{"compound": "tetragonal YTaRu4Sn2", "space_group": "P4/mmm", "method": "r²SCAN", "ΔH_f [eV/atom]": -0.48}
{"compound": "trigonal Si2Te3", "space_group": "P-3", "experiment": "Si2Te3 (P-31c): formation enthalpy = -18.3 kcal/mol (mass spectrometry of vapour)", "method": "HSE06", "ΔH_f [eV/atom]": -0.15}
{"compound": "TiNbVO6", "space_group": "P21", "method": "r²SCAN", "ΔH_f [eV/atom]": -3.00}
{"compound": "NaAcS2", "space_group": "I41/amd", "method": "r2SCAN+rVV10", "ΔH_f [eV/atom]": -2.11}